{"compound": "amorphous indium zinc oxide with an atomic In:Zn ratio of 1:5", "system": "O atom (bonded to 3 Zn; to 4 Zn without the defect; 2.07 Å from the defect) at interstitial H (charge -1; as a hydroxyl; nearest metals Zn at 2.4 Å, Zn at 2.4 Å, Zn at 2.5 Å, Zn at 2.6 Å and Zn at 2.6 Å)", "method": "r²SCAN", "remark": "such values missed their lab check; a learned potential made the glass; it may ionize in a larger cell; metals trap two of the electrons, and in HSE06 such forms are almost never as stable as charge +1; includes a lasting rearrangement of the glass", "C_Q(¹⁷O) [MHz]": 3.18, "η (EFG)": 0.69}
{"compound": "amorphous indium gallium oxide with an atomic In:Ga ratio of 2:1", "system": "O atom (bonded to 1 In and 2 Ga; 3.83 Å from the defect) at an O vacancy (charge +2; the missing O was bonded to 3 In; nearest metals In at 1.8 Å, In at 2.1 Å, In at 2.5 Å, In at 3.3 Å and Ga at 3.3 Å)", "method": "HSE06 on r²SCAN geometries", "remark": "such values missed their lab check; a learned potential made the glass; includes a lasting rearrangement of the glass", "C_Q(¹⁷O) [MHz]": 3.21}
{"compound": "InGaZnO4 (amorphous, quench rate = 270 K/ps)", "system": "O atom (bonded to 2 In and 2 Zn; 2.97 Å from the defect) at an O vacancy with one H 4.0 Å away (charge +1; as H on metal; the missing O was bonded to 1 In and 2 Zn; the metals nearest to the vacant site are Zn at 1.8 Å, In at 2.2 Å, Zn at 2.3 Å, In at 2.8 Å and Ga at 3.1 Å)", "method": "LAK on r²SCAN geometries", "remark": "such values missed their lab check; a learned potential made the glass; includes a lasting rearrangement of the glass", "C_Q(¹⁷O) [MHz]": 1.84}
{"compound": "amorphous In-Zn oxide (In:Zn = 1:2)", "system": "O atom (bonded to 2 In and 2 Zn; 3.76 Å from the defect) at interstitial H (charge +1; as a hydroxyl; nearest metals Zn at 2.4 Å, Zn at 2.4 Å, Zn at 2.5 Å, Zn at 2.6 Å and In at 2.6 Å)", "method": "HSE06 on r²SCAN geometries", "remark": "such values missed their lab check; a learned potential made the glass", "C_Q(¹⁷O) [MHz]": 2.75}
{"compound": "amorphous In-Ga-Zn-O (In:Ga:Zn = 1:1:2)", "system": "O atom (bonded to 1 In, 1 Ga and 1 Zn; 2.69 Å from the defect) at interstitial H (charge +1; as a hydroxyl; nearest metals Zn at 2.5 Å, Zn at 2.5 Å, In at 2.7 Å, In at 2.7 Å and In at 2.7 Å)", "method": "r²SCAN", "remark": "such values missed their lab check; a learned potential made the glass; includes a lasting rearrangement of the glass", "C_Q(¹⁷O) [MHz]": 4.26, "η (EFG)": 0.23}
{"compound": "amorphous In-Ga oxide (In:Ga = 1:5)", "system": "O atom (bonded to 3 Ga at 1.88 to 2.07 Å), defect-free, quenched sample 3", "method": "LAK on r²SCAN geometries", "remark": "such values missed their lab check; a learned potential made the glass", "C_Q(¹⁷O) [MHz]": 5.01}
{"compound": "amorphous gallium zinc oxide with an atomic Ga:Zn ratio of 1:1", "system": "O atom (bonded to 2 Ga and 1 Zn; 3.07 Å from the defect) at an O vacancy holding one H (charge +1; as H on metal; the missing O was bonded to 2 Ga and 1 Zn; nearest metals Ga at 1.8 Å, Zn at 2.0 Å, Ga at 3.1 Å, Ga at 3.5 Å and Zn at 3.6 Å)", "method": "HSE06 on r²SCAN geometries", "remark": "such values missed their lab check; a learned potential made the glass", "C_Q(¹⁷O) [MHz]": 4.94}
{"compound": "amorphous In-Ga-Zn-O (In:Ga:Zn = 1:2:1)", "system": "O atom (bonded to 2 Ga and 1 Zn; 3.02 Å from the defect) at interstitial H (charge -1; as H on metal; nearest metals In at 1.7 Å, Ga at 1.8 Å, Ga at 2.5 Å, Zn at 3.1 Å and Ga at 3.4 Å)", "method": "r²SCAN", "remark": "such values missed their lab check; a learned potential made the glass; usually not the lowest form at this charge; includes a lasting rearrangement of the glass", "C_Q(¹⁷O) [MHz]": 5.47, "η (EFG)": 0.40}
{"compound": "amorphous In-Ga-Zn oxide (In:Ga:Zn = 2:3:1)", "system": "O atom (bonded to 1 In, 1 Ga and 2 Zn at 1.91 to 2.19 Å), defect-free, quenched sample 6", "method": "LAK on r²SCAN geometries", "remark": "such values missed their lab check; a learned potential made the glass", "C_Q(¹⁷O) [MHz]": 1.98}
{"compound": "amorphous indium gallium oxide with an atomic In:Ga ratio of 3:1", "system": "O atom (bonded to 3 In; to 3 In and 1 Ga without the defect; 3.20 Å from the defect) at an O vacancy (charge +2; the missing O was bonded to 2 In and 2 Ga; nearest metals Ga at 2.2 Å, Ga at 2.3 Å, In at 2.3 Å, In at 2.4 Å and Ga at 3.6 Å)", "method": "r²SCAN", "remark": "such values missed their lab check; a learned potential made the glass", "C_Q(¹⁷O) [MHz]": 4.61, "η (EFG)": 0.41}
{"compound": "amorphous indium gallium oxide with an atomic In:Ga ratio of 1:1", "system": "O atom (bonded to 1 In and 2 Ga; 3.51 Å from the defect) at an O vacancy with one H 3.3 Å away (charge -1; as H on metal; the missing O was bonded to 1 In and 2 Ga; the metals nearest to the vacant site are In at 1.5 Å, Ga at 1.7 Å, Ga at 2.7 Å, Ga at 3.5 Å and In at 3.7 Å)", "method": "HSE06 on r²SCAN geometries", "remark": "such values missed their lab check; a learned potential made the glass; metals trap two of the electrons, and in HSE06 such forms are almost never as stable as charge +1", "C_Q(¹⁷O) [MHz]": 4.82}
{"compound": "amorphous In-Ga oxide (In:Ga = 1:2)", "system": "O atom (bonded to 3 Ga; 3.80 Å from the defect) at interstitial H (charge -1; as a hydroxyl; nearest metals Ga at 2.4 Å, Ga at 2.6 Å, In at 2.7 Å, Ga at 2.9 Å and In at 2.9 Å)", "method": "r²SCAN", "remark": "such values missed their lab check; a learned potential made the glass; metals trap two of the electrons, and in HSE06 such forms are almost never as stable as charge +1; includes a lasting rearrangement of the glass", "C_Q(¹⁷O) [MHz]": 4.62, "η (EFG)": 0.31}